| Crystal | System | Method | Remark | Result |
|---|---|---|---|---|
| a-SiO2 surface, OH coverage 4.1 nm⁻² | etch step (*O)SiF3 + HCl(g) → *OH + SiClF3(g) (HCl breaking the last Si-O back bond; once the site has reacted with 2 HF), site with one Si atom initially bonded to three F (1.57, 1.57, 1.57 Å) and one O (1.59 Å), 1.45 nm² surface cell | ωB97M-V//r2SCAN+rVV10 | not checked against measurements; one patch of a glass that a learned potential made; one site of one small amorphous model; the surface is metastable, as it has a lower form | adsorption energy before reaction (negative if bound) -0.49 eV; reaction energy (from the separated reactants to the separated products) 0.69 eV; reaction energy (from the separated reactants to the separated products, at the best site found) 0.44 eV; reaction energy (from the separated reactants to the adsorbed products, before desorption) 0.33 eV |
| Si(110):H with one Si–H bond per top-layer atom | reaction Si-H* + SiH3Cl → Si-SiH2Cl* + H2, 10 Pa gas pressure, 1.25 nm² cell | transition-state theory on r2SCAN+rVV10 | this method missed its lab check on sticking probabilities; with estimated vibrations | log10 of the prefactor of the reaction from the adsorbed state in s⁻¹ (250 °C) 11.7; log10 of the rate constant of the reaction from the adsorbed state in s⁻¹ (250 °C) -8.4 |
| a-SiOₓ with x = 1.5 and one extra Ru atom | net charge +1, Fermi energy at midgap, cell average over ground-state sites | HSE06 on r2SCAN geometries | not checked against measurements; the glass is a bond-switching model | solution energy (against a free Ru atom) -2.91 eV |
| Ni(acac)2 → Ni(CH3C(O)CHC(CH2)O)(acac) + H (all species adsorbed on Ni(111)) | acac: acetylacetonate | harmonic transition-state theory on RPBE//rev-vdW-DF2 | - | log10 of the backward rate constant in s⁻¹ (300 °C, per site at unit coverages) 7.3; log10 of the reaction probability per collision from the gas (300 °C) -23.0 |
| hydroxylated monoclinic HfO2(-111) with 2.3 terminal and 2.3 bridging OH/nm² | reaction O-H* + HfCp(NMe2)3 → O-Hf(NMe2)3* + CpH (first ligand exchange), 1.31 nm² surface cell | ωB97M-V//r2SCAN+rVV10 | not checked against measurements | adsorption energy before reaction (negative if bound) -1.32 eV; reaction energy (from the separated reactants to the separated products) -2.78 eV; reaction energy (from the separated reactants to the adsorbed products, before desorption) -3.34 eV; desorption energy of the gaseous product 0.56 eV |
| gas-phase dissociative ionization e⁻ + SiMe2I2 → SiMe2I⁺ + I + 2 e⁻ | - | PBE0-D3(BJ)//ωB97X-D3(BJ) | not checked against measurements | thermochemical threshold energy at 0 K 9.93 eV |
| Pca2_1 ZrO2 (010) slab in vacuum (6 cation layers) | c-axis polarization, NH-for-O substitution on both sides of the slab (1 per side, cell area 27 Å²) | LDA on r2SCAN+rVV10 geometries | not checked against measurements; sensitive to the arrangement of H | magnitude of the difference between its faces' vacuum levels 0.00 eV |
| the aqueous oxidation of the Si-Si bond of Si(OH)-Si under the dimer of a nine-atom cage cut from Si(100) and capped with H (a cluster model of silicon) by HO2⁻ | 3 further explicit waters, etchant at 1 mol/L, multistep oxidation | PBE0-D3(BJ)/SMD//B3LYP-D4 | this method missed its lab check; the change with temperature is unreliable | log10 of the Eyring rate per bond in s⁻¹ (80 °C, 1 mol/L of etchant) 7.0 |
| 4-atom Ru cluster on the Pt(111) surface | unreacted with the surface | PBEsol | the same calculation in r2SCAN+rVV10 missed its lab check | energy of the heaped or upright form less the flat-lying form 1.19 eV |
| NiSi(010) (clean surface, Pnma indexing, b = shortest axis) | W atom (in F5W; bonded to 5 F, and to Si of the surface) of reacted WF6 (split into F5W (on Si) and F (on Si)), θ = 0.89 nm⁻² | PBEsol ΔSCF on r2SCAN+rVV10 geometries | not checked against measurements; the thin slab distorts; the surface is metastable, as it has a lower form; other products may be lower; less sure for a transition metal in a compound | core-level W 4f7/2 binding-energy shift (relative to W bonded to 6 F in gaseous WF6, after adding the adsorbate-free surface's work function) -6.81 eV |
| gas-phase dissociative ionization e⁻ + Hf(MeCp)(NMe2) → Hf(NMe2) + MeCp⁺ + 2 e⁻ | - | B2GP-PLYP-D3(BJ)//ωB97X-D3(BJ) | not checked against measurements; a ground state's spin is unsure | thermochemical threshold energy at 0 K 12.09 eV |
| amorphous multicomponent oxide with In, Ga and Zn cations in a mole ratio of 4:1:1 | O atom (bonded to 2 In, 1 Ga and 1 Zn; 2.96 Å from the defect) at an O vacancy holding one H (charge -1; as H on metal; the missing O was bonded to 2 In, 1 Ga and 1 Zn; nearest metals Zn at 1.8 Å, In at 1.8 Å, Zn at 2.5 Å, In at 2.7 Å and In at 3.5 Å) | r2SCAN | such values missed their lab check; a learned potential made the glass; it may ionize in a larger cell; metals trap two of the electrons, and in HSE06 such forms are almost never as stable as charge +1 | quadrupole coupling C_Q of ¹⁷O 2.54 MHz; field-gradient asymmetry η 0.83 |